Simulation summary

Task: estimate the HISS result for the Cu<sub>7</sub>Pd<sub>3</sub>(100) surface [C2/m] (6.4 Å thick layer) (remark: doubtful).
Answer: DOS within ~0.2 eV of E<sub>F</sub> 0.195 states/eV per atom

Q: What does DFT-r2SCAN give for a (0001)-cut slab of Co<sub>3</sub>Ti (thickness ~8 Å, Ta replacing the outermost Ti atoms)?
A: The DOS within ~0.2 eV of E<sub>F</sub> is 0.591 states/eV per atom, the electron spin polarization in an energy window around E<sub>F</sub> is -75.33 % and the highest spin magnetic moment among all atomic sites is 1.428 μ_B.

Task: estimate the DFT-PBEsol result for PtBa<sub>6</sub>As<sub>2</sub> [C2/m].
Answer: DOS within ~0.2 eV of E<sub>F</sub> 0.657 states/eV per atom, G<sub>H</sub> 5.44 GPa, isotropic Young's modulus in the Voigt–Reuss–Hill (VRH) scheme 14.30 GPa, ν<sub>H</sub> 0.314, longitudinal sound speed in the polycrystalline material 2.112 km/s and transverse acoustic velocity v<sub>T</sub> in polycrystalline form 1.100 km/s

Task: estimate the DFT-PBEsol result for Ni<sub>2</sub>Hf<sub>3</sub>Si<sub>4</sub> [C2/m].
Answer: DOS within ~0.2 eV of E<sub>F</sub> 0.327 states/eV per atom, G<sub>H</sub> 93.24 GPa, isotropic Young's modulus in the Voigt–Reuss–Hill (VRH) scheme 237.7 GPa, ν<sub>H</sub> 0.275, longitudinal sound speed in the polycrystalline material 5.592 km/s and transverse acoustic velocity v<sub>T</sub> in polycrystalline form 3.118 km/s